DFT results

We ran PW91 on Bi2 Hf1 O6 Pb1 (space group R3) (lattice fixed to that of PbBi2TiO6) and found that its hole mass (harmonic mean over directions) is 0.802 m_e.
When Al3 Co1 (space group P42/mnm) is calculated with DFT-PBE, the volume is 15.4 Å³/atom.
We ran WC on Co2 Ni3 Pd1 (space group P3m1) (biaxially strained by -4.5% in the (0001) plane) and found that its density of states within about 0.2 eV of the Fermi level is 1.087 states/eV per atom, its spin polarisation near the Fermi level is -69.05 % and its largest spin moment on one atom is 1.733 μB.
We ran DFT-PBE on Cd2SSe (space group P3m1) (-1.5% biaxial strain in the (0001) plane) (remark: without LO-TO splitting) and found that its highest zone-center phonon frequency is 252 cm-1.